DFT results

HSE06 run on BaMg2Sb2 in #164 finished: calculated energy gap = 1.4 eV